Simulation summary

Q: What does HSE06 + SOC give for electrons in Tl2GeS3 [P-1]?
A: The maximum power factor divided by relaxation time at room temperature is 17 ×10¹⁰ W/(m K² s), the maximum power factor divided by relaxation time at 600 K is 36 ×10¹⁰ W/(m K² s) and the maximum power factor divided by relaxation time at 900 K is 45 ×10¹⁰ W/(m K² s).

Task: estimate the r²SCAN+U result for orthorhombic NiPtO4 [Cmmm, No. 65] (at 600 K).
Answer: ω at 50% κph accumulation 107 cm-1 and ω at 90% κph accumulation 219 cm-1

Task: estimate the r²SCAN+rVV10 result for monoclinic SnSbBS4 [P21, No. 4].
Answer: cV(298 K) 0.390 J g⁻¹ K⁻¹

Task: estimate the r²SCAN+U result for Sr3Fe2RuO9 [P-3m1] (remark: has imaginary modes; may be too low, without LO-TO splitting).
Answer: phonon cut-off frequency ν_max 775 cm-1

Q: What does r²SCAN + SOC give for p-type transport in orthorhombic Ba(OH)2·H2O [Pmc21, No. 26]?
A: The Seebeck coefficient S at T = 900 K and doping concentration 1e+18 cm⁻³ is 871 μV K⁻¹, the Seebeck coefficient S at T = 900 K and doping concentration 1e+19 cm⁻³ is 673 μV K⁻¹, the Seebeck coefficient S at T = 900 K and doping concentration 1e+20 cm⁻³ is 474 μV K⁻¹ and the Seebeck coefficient S at T = 900 K and doping concentration 1e+21 cm⁻³ is 276 μV K⁻¹.

Task: estimate the HSE06 + SOC result for electrons in Al(IO3)3 [P63].
Answer: Seebeck coefficient S at T = 900 K and doping concentration 1e+18 cm⁻³ -709 μV K⁻¹, Seebeck coefficient S at T = 900 K and doping concentration 1e+19 cm⁻³ -511 μV K⁻¹, Seebeck coefficient S at T = 900 K and doping concentration 1e+20 cm⁻³ -316 μV K⁻¹ and Seebeck coefficient S at T = 900 K and doping concentration 1e+21 cm⁻³ -142 μV K⁻¹

Task: estimate the r²SCAN+rVV10 result for trigonal BaSr2Bi2 [P-3m1, No. 164] (at 300 K).
Answer: median mean free path (MFP) of heat-conducting phonons 25 nm, v_median of heat-carrying phonons 1.7 km/s and thermal-conductivity-weighted median phonon lifetime 13 ps

Task: estimate the r²SCAN+rVV10 result for monoclinic Cs2Sn3Sb2S10 [P21/c, No. 14].
Answer: √⟨u_a²⟩ of Sb at 298 K 0.124 angstrom, rms vibrational amplitude of Sb in the b direction at 298 K 0.146 angstrom, root-mean-square displacement of antimony along the c axis at 298 K 0.127 angstrom, √⟨u_a²⟩ of S at 298 K 0.149 angstrom, rms vibrational amplitude of S in the b direction at 298 K 0.138 angstrom and root-mean-square displacement of sulfur along the c axis at 298 K 0.130 angstrom